Calculated properties

According to BLYP, a (100)-oriented monoclinic Ir2Co surface (C2/m) (film thickness 9.3 Å) has a magnetic moment of 0.69 μB per atom.